Crystal & Space group & System & Theory & Remark & Result \\
\hline
c-C5(ads) → CCCCC(ads) on Ru(0001) & - & ring-C5: a ring of bare carbon atoms & RPBE//rev-vdW-DF2 & not checked against measurements & reaction energy relative to isolated adsorbed species, without coadsorbate interactions -1.51 eV \\
InGaZnO$_4$ (amorphous, quench rate = 3 K/ps) & - & O atom (bonded to 1 In and 2 Ga; 3.65 Å from the defect) at interstitial H (charge +1; as a hydroxyl; nearest metals In at 2.6 Å, Zn at 2.6 Å, In at 2.6 Å, Ga at 2.7 Å and Zn at 2.9 Å) & LAK on r2SCAN geometries & such values missed their lab check; a learned potential made the glass; includes a lasting rearrangement of the glass & ¹⁷O NMR quadrupolar coupling parameter C_Q 4.51 MHz \\
Pca2₁ Hf$_{0.5}$Zr$_{0.5}$O$_2$ with 12.5% Gd on cation sites, compensated by vacancies on 3.12% of O sites & - & (001) film with ε$_{xx}$ = ε$_{yy}$ = 0% in the film plane, one quasirandom Hf$_{14}$Zr$_{14}$Gd$_4$O$_{62}$ supercell, monodomain, index 1 for the long axis, index 3 for the polarization direction relative to fluorite & DFT (r2SCAN) & not checked against measurements & stiffness coefficient C44 75 GPa; stiffness coefficient C55 59 GPa; stiffness coefficient C66 97 GPa \\
diamond-cubic Ge & Fd-3m & interstitial H next to interstitial O, at the measured lattice, charge +1, C2 symmetry, local vibrational mode: the 4th highest of 5 & DFT (r2SCAN) & - & H→D isotope shift of the defect's harmonic vibrational frequency -7.0 1/cm; H/D wavenumber ratio in the harmonic approximation on deuteration of the defect 1.018; harmonic ¹⁶O → ¹⁸O isotope shift for the defect O atom -13.2 1/cm \\
gaseous ZrCpH2⁻ & - & triplet, anion of: (cyclopentadienyl)dihydridozirconium & ωB97X-D3(BJ) & - & ZPE correction 2.484 eV \\
LaOsGe3 & I4mm & r2SCAN structure & r2SCAN + Boltzmann transport with a constant relaxation time & this method missed its lab check on Hall coefficients for a constant mean free path & ordinary R$_H$ at 295 K (H ∥ a, low-field limit, negative if electron-like) 3.54 ×10⁻¹⁰ m³/C; ordinary weak-field Hall coefficient at 295 K with the field along the c axis (negative for electron-like carriers) 4.50 ×10⁻¹⁰ m³/C; ordinary ⟨R$_H$⟩ (295 K, B → 0, orientation average) 3.86 ×10⁻¹⁰ m³/C \\
methylated a-SiO$_2$ slab modeling SiOCH, bearing 2.8 Si-CH$_3$ groups and 1.4 OH groups per nm² & - & reaction O-H* + Ge2H6 → O-GeH3* + GeH4, supercell area of 1.45 nm² & r2SCAN+rVV10 & one patch of a glass that a learned potential made; the slab may have a lower form & q$_B$(reacting O, TS) from Bader charge analysis -1.46 e; q$_B$(reacting H, TS) from Bader charge analysis 0.51 e \\
phosphosilicate glass (P/Si molar ratio 0.125, simulated as Si$_{32}$P$_4$O$_{74}$) & - & reaction P=O + HF → P(F)-OH of one molecule with one P=O bond, at one 1.46 Å bond picked for a low transition state, with the attacked P bonded to 4 O, and the double bond's O to 1 P, in the product & r2SCAN+rVV10 & the glass is a bond-switching model & distance from the attacked P to the double bond's O 1.58 Å; P–F distance (attacked atom to the molecule's F) 1.71 Å; interatomic distance between the reacting molecule's F and the migrating H 2.06 Å; distance from the double bond's O to the transferred H 0.98 Å \\